Simulation summary

amorphous InGaZnO4 with a low mass density of 5.53 g cm⁻³, H atom (of a hydroxyl; nearest O at 0.983 and 1.97 Å; its O has Ga at 1.92 Å (which has 4 O), Ga at 1.92 Å (4 O)) at interstitial H (charge -1; as a hydroxyl; nearest metals Ga at 2.3 Å, Ga at 2.4 Å, Ga at 3.0 Å, Ga at 3.0 Å and Ga at 3.1 Å)
functional: LAK on r2SCAN geometries
remark: such values missed their lab check, which had only other elements; a learned potential made the glass; metals trap two of the electrons, and in HSE06 such forms are almost never as stable as charge +1; includes a lasting rearrangement of the glass
²H quadrupolar coupling constant (C_Q): 0.240 MHz
electric-field-gradient (EFG) asymmetry η: 0.11

indium gallium oxide (amorphous, 1 In per 2 Ga), H atom (neighbours Ga at 1.81 Å (which has 4 O), In at 1.87 Å (5 O); nearest O at 2.43 and 2.44 Å) at interstitial H (charge -1; as H on metal; nearest metals Ga at 1.8 Å, In at 1.9 Å, In at 2.7 Å, Ga at 2.9 Å and Ga at 3.4 Å)
functional: HSE06 on r2SCAN geometries
remark: such values missed their lab check, which had only other elements; a learned potential made the glass; usually not the lowest form at this charge
²H quadrupolar coupling constant (C_Q): 0.075 MHz
electric-field-gradient (EFG) asymmetry η: 0.06

amorphous In-Ga-Zn-O (In:Ga:Zn = 4:1:1), H atom (of a hydroxyl; nearest O at 0.984 and 1.95 Å; its O has In at 2.12 Å (which has 6 O), In at 2.20 Å (6 O), In at 2.38 Å (6 O)) at interstitial H (charge +1; as a hydroxyl; nearest metals In at 2.7 Å, In at 2.7 Å, In at 2.8 Å, In at 3.0 Å and In at 3.1 Å)
functional: HSE06 on r2SCAN geometries
remark: such values missed their lab check, which had only other elements; a learned potential made the glass; the structure isn't a minimum in HSE06; includes a lasting rearrangement of the glass
²H quadrupolar coupling constant (C_Q): 0.237 MHz
electric-field-gradient (EFG) asymmetry η: 0.03

amorphous In2O3, H atom (neighbours In at 1.94 Å (which has 4 O), In at 1.96 Å (5 O); nearest O at 2.64 and 2.67 Å) at an O vacancy holding two H (charge +2; as one H on metal and a hydroxyl; the missing O was bonded to 4 In; nearest metals In at 2.0 Å, In at 2.1 Å, In at 2.7 Å, In at 2.8 Å and In at 3.8 Å)
functional: r²SCAN
remark: such values missed their lab check, which had only other elements; a learned potential made the glass
²H quadrupolar coupling constant (C_Q): 0.052 MHz
electric-field-gradient (EFG) asymmetry η: 0.20

amorphous In-Ga-Zn-O (In:Ga:Zn = 3:1:2), H atom (neighbours Zn at 1.71 Å (which has 3 O), In at 2.07 Å (5 O); nearest O at 2.64 and 2.65 Å) at an O vacancy holding one H (charge +1; as H on metal; the missing O was bonded to 2 In, 1 Ga and 1 Zn; nearest metals Zn at 2.0 Å, In at 2.1 Å, Ga at 2.3 Å, In at 2.5 Å and Zn at 3.2 Å)
functional: r²SCAN
remark: such values missed their lab check, which had only other elements; a learned potential made the glass
²H quadrupolar coupling constant (C_Q): 0.032 MHz
electric-field-gradient (EFG) asymmetry η: 0.67

gallium zinc oxide (amorphous, 1 Ga per 1 Zn), H atom (of a hydroxyl; nearest O at 0.989 and 1.73 Å; its O has Ga at 1.90 Å (which has 4 O), Zn at 2.14 Å (4 O), Zn at 2.33 Å (4 O)) at interstitial H (charge +1; as a hydroxyl; nearest metals Ga at 2.4 Å, Ga at 2.6 Å, Zn at 2.6 Å, Zn at 2.6 Å and Zn at 2.6 Å)
functional: r²SCAN
remark: such values missed their lab check, which had only other elements; a learned potential made the glass; includes a lasting rearrangement of the glass
²H quadrupolar coupling constant (C_Q): 0.219 MHz
electric-field-gradient (EFG) asymmetry η: 0.02

indium gallium oxide (amorphous, 3 In per 1 Ga), H atom (neighbours In at 1.80 Å (which has 5 O), In at 1.92 Å (5 O); nearest O at 2.48 and 2.51 Å) at interstitial H (charge -1; as H on metal; nearest metals In at 1.8 Å, In at 1.9 Å, Ga at 2.8 Å, Ga at 3.2 Å and In at 3.5 Å)
functional: r²SCAN
remark: such values missed their lab check, which had only other elements; a learned potential made the glass; usually not the lowest form at this charge
²H quadrupolar coupling constant (C_Q): 0.064 MHz
electric-field-gradient (EFG) asymmetry η: 0.24

amorphous In-Ga-Zn-O (In:Ga:Zn = 2:3:1), H atom (of a hydroxyl; nearest O at 0.969 and 2.25 Å; its O has Ga at 2.01 Å (which has 5 O), Ga at 2.10 Å (5 O), Ga at 2.17 Å (5 O)) at an O vacancy holding two H (charge +2; as one H on metal and a hydroxyl; the missing O was bonded to 1 In and 2 Ga; nearest metals Ga at 2.0 Å, In at 2.0 Å, Ga at 2.5 Å, Zn at 3.5 Å and Ga at 3.5 Å)
functional: HSE06 on r2SCAN geometries
remark: such values missed their lab check, which had only other elements; a learned potential made the glass
²H quadrupolar coupling constant (C_Q): 0.289 MHz
electric-field-gradient (EFG) asymmetry η: 0.03